Computed values

HSE predicts that Si dangling bond (Ge, O, Si back bonds) near the interface in HfO2/SiO2/Si0.75Ge0.25(001) strained to match Si (0.6 Å into the Si0.75Ge0.25 from interface 1, the upper (001) face of Si0.75Ge0.25 against SiO2, total charge 0, reaction: Si-H + H2S → Si-SH + H2) (remark: one path at one site in one model; an end point may not be fully relaxed; the products have a lower arrangement; not checked against measurements) has a product-state energy referenced to the isolated neutral passivated defect and gaseous H2S of 0.44 eV.